DFT results

1. Sn4AgPt3Ba2 (P-4m2, tetragonal), Vac_Sn× defect (site 3 of 3), cell size N_atoms = 30: HSE06 density of states within about 0.4 eV of the Fermi energy 0.406 states/eV per atom
2. BaAu2GeTe4 (I222), Si substituting for Ge, 1 in 4: PBE0 theoretical widest gap in the density of states around EF 1.110 eV, theoretical energy gap between occupied and unoccupied states 1.110 eV
3. Fe2NiAs (I4/mmm), (100) surface, 7.0 Å film: HSE06 (remark: doubtful: the cells may be in different spin or electronic states, so their differences needn't come from the stated change) net magnetic moment μ 1.51 μB per atom
4. PdPtGe (P63mc), (10-10) surface, 7.1 Å film: r2SCAN+SOC density of states within about 0.2 eV of the Fermi energy 0.496 states/eV per atom